Computed values

Crystal  Space group  Method  Lattice parameter a [Å]  c [Å]  Density ρ [g/cm³]  Mean nearest-neighbor separation [Å]  avg. interlayer spacing [Å]
ordered In0.5Ga0.5Se  #164  r2SCAN+D3(BJ)  3.879  16.59  5.263  2.555  8.293